DFT results

With r²SCAN+rVV10, we obtain for In2AlAsP2 in Cmc21 a calculated lowest direct bandgap of 1.19 eV. Calculations on Na<sub>2</sub>Se<sub>2</sub>O<sub>7</sub> in P-1, no. 2 with hybrid DFT (HSE06) yield a calculated lowest direct bandgap of 5.32 eV, a volumetric mass density of 3.17 g/cm3 and a formation energy with respect to competing phases of 5 meV per atom. With hybrid DFT (HSE06), we obtain for Ba<sub>4</sub>Zn<sub>3</sub>Fe<sub>2</sub>Si<sub>3</sub>O<sub>16</sub> in P2<sub>1</sub>, no. 4 a calculated lowest direct bandgap of 4.47 eV. With DFT (r2SCAN), we obtain for Ge<sub>2</sub>N in P1, no. 1 a calculated lowest direct bandgap of 0.12 eV. With r²SCAN+rVV10, we obtain for ZnSbCl7 in R3m a calculated lowest direct bandgap of 0.34 eV. Calculations on FeScO<sub>3</sub> in P6<sub>3</sub>/mmc, no. 194 with r²SCAN+U yield a calculated lowest direct bandgap of 2.13 eV. Calculations on WSe<sub>5</sub> in P1, no. 1 with r²SCAN+rVV10 yield a calculated lowest direct bandgap of 1.15 eV. With DFT (r2SCAN), we obtain for Dy<sub>2</sub>PdGeO<sub>6</sub> in P2<sub>1</sub>/c, no. 14 (remark: 4f levels left out) a calculated lowest direct bandgap of 2.39 eV. With hybrid DFT (HSE06), we obtain for Ag<sub>3</sub>Cd<sub>2</sub>Al<sub>3</sub>O<sub>8</sub> in P-4, no. 81 a calculated lowest direct bandgap of 1.96 eV and a calculated E<sub>g</sub>^SOC of 1.64 eV. With hybrid DFT (HSE06), we obtain for Ag<sub>3</sub>W<sub>2</sub>O<sub>8</sub> in C2/m, no. 12 a calculated lowest direct bandgap of 1.71 eV, a calculated E<sub>g</sub>^SOC of 1.66 eV, a volumetric mass density of 6.39 g/cm3 and a formation energy with respect to competing phases of 68 meV per atom. With r²SCAN+U, we obtain for LiMn<sub>2</sub>O<sub>3</sub> in P-1, no. 2 a calculated lowest direct bandgap of 0.79 eV. Calculations on Ag<sub>2</sub>TaXeF<sub>11</sub> in Cm, no. 8 with hybrid DFT (HSE06) yield a calculated lowest direct bandgap of 2.41 eV. With DFT (r2SCAN), we obtain for YNbO<sub>3</sub> in Pnma, no. 62 a calculated lowest direct bandgap of 1.66 eV. Calculations on Ti2ON2 in P1 with hybrid DFT (HSE06) yield a calculated lowest direct bandgap of 2.14 eV, a volumetric mass density of 4.48 g/cm3 and a formation energy with respect to competing phases of 70 meV per atom. With hybrid DFT (HSE06), we obtain for NaCaMgAlSi<sub>4</sub>O<sub>12</sub> in C2, no. 5 a calculated lowest direct bandgap of 7.16 eV. Calculations on Au<sub>2</sub>MoO<sub>4</sub>(CO<sub>2</sub>) in P4<sub>2</sub>/nnm, no. 134 with r²SCAN+rVV10 yield a calculated lowest direct bandgap of 2.63 eV.